Simulation summary

Formula	Symmetry	Functional	Result
KUVCl6	P-31c, No. 163	r2SCAN+U+rVV10	m(U) 2.71 Bohr magnetons; m(V) 2.51 Bohr magnetons
Fe6AlSi	P4/mmm, No. 123	r2SCAN	m(Al) -0.17 Bohr magnetons; m(Si) -0.18 Bohr magnetons
Ni4Pt3Zn	C2, No. 5	r2SCAN	m(Zn) -0.03 Bohr magnetons
HfVCu2Ge4	P4mm, No. 99	r2SCAN	m(V) 0.12 Bohr magnetons
BaMnV2O8	C2/m, No. 12	r2SCAN+U	m(Mn) 2.55 Bohr magnetons; m(V) 0.04 Bohr magnetons
CoRh2Pt5	Fmmm, No. 69	r2SCAN	m(Co) 2.31 Bohr magnetons; m(Rh) 1.03 Bohr magnetons
Gd2Cu2Cd	P4/mbm, No. 127	r2SCAN	m(Gd) 7.18 Bohr magnetons
BaRhIrCu	R3m, No. 160	r2SCAN	m(Rh) 0.51 Bohr magnetons; m(Ir) 0.49 Bohr magnetons
Y3ZrIn4	P4/mmm, No. 123	r2SCAN	m(Zr) 0.49 Bohr magnetons
Ce2YSc3P6	C2/m	r2SCAN	m(Ce) 0.73 Bohr magnetons
Cm(CO3)2	Cc, No. 9	r2SCAN	μ_Cm 6.37 Bohr magnetons
TlCeBr6	R-3, No. 148	r2SCAN+rVV10	m(Tl) 0.17 Bohr magnetons; m(Ce) 0.35 Bohr magnetons; m(Br) 0.04 Bohr magnetons